Computed values

* amorphous In-Ga-Zn-O (In:Ga:Zn = 1:3:6), O atom (bonded to 1 In, 1 Ga and 1 Zn; 3.04 Å from the defect) at an O vacancy (charge 0; the missing O was bonded to 1 In, 1 Ga and 2 Zn; nearest metals In at 1.6 Å, Ga at 1.9 Å, Zn at 2.1 Å, Zn at 2.1 Å and Zn at 3.5 Å): DFT (r2SCAN) (remark: such values missed their lab check; a learned potential made the glass) ¹⁷O quadrupole coupling C_Q (eQV_zz/h) 3.94 MHz, quadrupolar asymmetry parameter η$_{Q}$ 0.11
* clean GaAs(110), reaction H2O(g) → OH* + H* (dissociative adsorption; OH goes to the Ga atom and H to the As atom) at two bonded surface atoms (bare Ga and bare As), 1.35 nm² cell: HSE06-D3(BJ)//r2SCAN+rVV10 (remark: not checked against measurements) pre-reaction adsorption energy, negative when bound -0.92 eV, energy of the product relative to the separated reactants 0.06 eV, reaction energy at the most stable site found, from separated reactants to product -0.45 eV
* 3C-SiC (F-43m) with Zn on 1.56% of the C sites (7.6×10²⁰ cm⁻³), periodic array of neutral dopants, at the undoped r2SCAN lattice, no spin-orbit coupling: DFT (r2SCAN) (remark: not checked against measurements) spin magnetic moment per dopant atom 2.02 μB, local spin moment m_Zn 0.39 μB, magnetic moment on the neighbours of Zn 0.41 μB
* amorphous In-Ga-Zn oxide (In:Ga:Zn = 5:1:3), In atom (neighbours O at 2.18, 2.18, 2.19, 2.21, 2.28 and 2.36 Å; nearest metal In at 3.17 Å), defect-free, quenched sample 6: r2SCAN ΔSCF (remark: not checked against measurements; a learned potential made the glass) ΔBE(In 3d) relative to the In mean in the defect-free film 0.08 eV
* AlH2(acac) adsorbed on Al-terminated NiAl(100), acac: acetylacetonate: detailed balance with unit sticking on optB88-vdW//rev-vdW-DF2 (remark: the same calculation in rev-vdW-DF2 missed its lab check on binding energies; a bond is so stretched that an adsorbate may be little more than its pieces) common logarithm of the desorption rate coefficient k$_{des}$ in s⁻¹ at 200 °C -20.1, common logarithm of the desorption rate coefficient k$_{des}$ in s⁻¹ at 300 °C -13.1, common logarithm of the desorption rate coefficient k$_{des}$ in s⁻¹ at 400 °C -8.2
* (0001) face of β-Si$_{3}$N$_{4}$ bearing 6.0 NH$_{2}$ and 6.0 NH per 100 Å², reaction N-W(NtBu)2(NMe2)* + NH3 + NH3 → N-W(NtBu)2(NH2)* + HNMe2 + NH3 (co-reactant's ligand exchange; following N-H* + W(NtBu)2(NMe2)2 → N-W(NtBu)2(NMe2)* + HNMe2; the grafted W is bonded to one NH of the surface), periodic cell with a 1.50 nm² cross section: RPBE//r2SCAN+rVV10 (remark: r2SCAN+rVV10 missed its lab check on barriers; a higher saddle may lie on the way) reaction barrier with respect to the adsorbed initial state 2.61 eV, ΔE$_{TS}$ (vs. separated reactants) 2.56 eV, backward activation energy from the adsorbed product complex 0.88 eV
* gas-phase formation of MoO$_{2}$(PH$_{2}$)Br and HBr from MoO$_{2}$Br$_{2}$ and PH$_{3}$ by protonolysis: transition-state theory with Eckart tunneling on PBE0-D3(BJ)//ωB97X-D3(BJ) (remark: the same calculation in ωB97M-V missed its lab check on rates) log10 rate constant (cm3 molecule-1 s-1, 100 °C, high-P limit) -27.9, log10 rate constant (cm3 molecule-1 s-1, 200 °C, high-P limit) -24.7, log10 rate constant (cm3 molecule-1 s-1, 300 °C, high-P limit) -22.7, log10 rate constant (cm3 molecule-1 s-1, 400 °C, high-P limit) -21.2
* hydroxylated monoclinic HfO2(001), with 7.6 bridging OH per nm², surface Hf atom (bonded to 6 O, and to Cl of the adsorbate; 1.2 Å below the adsorbate-free surface's top heavy atom) beside intact adsorbed Cl2, coverage 0.95 per nm²: PBEsol ΔSCF on r2SCAN+rVV10 geometries (remark: its lab check passed, but had no case like this; its calibration, in a metal, may not carry over; less sure for a transition metal in a compound) BE(Hf 4f7/2) relative to E$_{vac}$ of the surface prior to adsorption (single-line experimental calibration) 21.07 eV